Computed values

CuGa2 [Amm2], at 1.5 GPa | DFT-PBEsol (remark: doubtful) | unit-cell edge length b 2.642 angstrom | ρ<sub>calc</sub> 7.008 g/cm^3
YInN<sub>2</sub> (yttrium indium nitride) [P4/nmm] | DFT-PBEsol | calculated bandgap 0.58 eV
YInO<sub>3</sub> (yttrium indium oxide) [R32] | r²SCAN+D3(BJ) | minimum optical phonon frequency ω<sub>min</sub> at the Γ point (imaginary modes negative) 139.6 1/cm
WRe [Pm-3m], at 16 GPa | MACE-MPA-0 (machine-learned potential) | volume 14.8 Å³ per atom
Cu-Sn compound Cu<sub>3</sub>Sn [P-6m2], at the lattice parameters of Au<sub>3</sub>Sn | DFT-r2SCAN (remark: doubtful) | avg. Fermi velocity v<sub>F</sub> 10.27 10⁵ m/s
Li2NbOsSe6 [R3] | DFT (LDA) | E<sub>f</sub> -0.52 eV atom⁻¹
CoNiGe2 [Pmc21], -0.75% biaxial strain in the (100) plane | DFT-PBE | volume 13.4 Å³ per atom
Mn-Co-Fe compound MnCoFe<sub>6</sub> [Pmm2] | MACE-MPA-0 (machine-learned potential) | minimum optical phonon frequency ω<sub>min</sub> at the Γ point (imaginary modes negative) 91.60 1/cm
Cr3MnSi4 [R3], +0.8% biaxial strain in the (0001) plane | DFT (LDA) | cell length a 6.426 angstrom | c-axis lattice parameter 7.715 angstrom | ρ<sub>calc</sub> 5.837 g/cm^3 | average distance from each atom to its closest neighbor 2.272 angstrom | shortest center-to-vertex distance in the Cr coordination polyhedron 2.289 angstrom | longest Cr–neighbour distance in the first coordination sphere 2.787 angstrom
ScY<sub>3</sub>O<sub>6</sub> (scandium yttrium oxide) [P-3m1] | DFT-PBE | ρ<sub>calc</sub> 4.550 g/cm^3 | average distance from each atom to its closest neighbor 2.211 angstrom | cell length a 3.659 angstrom | c-axis lattice parameter 12.83 angstrom | average distance from the Y site to the atoms in its nearest-neighbour shell 2.235 angstrom
Sr<sub>2</sub>TiSnO<sub>6</sub> (strontium titanium tin oxide) [Fm-3m] | DFT-r2SCAN (remark: doubtful: it includes the strain energy of another functional's geometry) | E<sub>f</sub> -2.99 eV atom⁻¹
InGa<sub>5</sub>P<sub>6</sub> (indium gallium phosphide) [Cm], +3% (001) biaxial strain, out-of-plane dimension fixed | GFN1-xTB (tight binding) | strain energy E<sub>s</sub> 19.27 meV per atom | mean in-plane normal stress in the tension-positive convention 4.195 GPa
ordered Mg<sub>0.25</sub>Cd<sub>0.25</sub>Zn<sub>0.5</sub>Te [P3m1] | MACE-MPA-0 (machine-learned potential) | bulk modulus B<sub>0</sub> 40 GPa
SbPbS<sub>2</sub> [P6<sub>3</sub>/mmc] | DFT-PBEsol (remark: doubtful) | electronic DOS in a window of about ±0.2 eV centered on the Fermi energy 0.330 states/eV per atom
TaVO<sub>5</sub> (tantalum vanadium oxide) [Pm] | SCAN (remark: doubtful: it includes the strain energy of another functional's geometry) | E<sub>f</sub> -2.73 eV atom⁻¹
beta-LiAlH<sub>4</sub>, uniaxial strain ∥ [001]: -1% | DFT-PBEsol | average strain perpendicular to the loading direction 0.130 %